First-principles data

r2SCAN meta-GGA run on La3Rh2PdSn3 (space group P-62m) finished: per-atom electron population of the occupied La(5d) states = 2.2, occupied La 5d band centre relative to E_F = -2.29 eV, per-atom electron population of the occupied La(4f) states = 0.2, occupied La 4f band centre relative to E_F = -1.57 eV, per-atom electron population of the occupied Rh(4d) states = 8.4, occupied Rh 4d band centre relative to E_F = -2.11 eV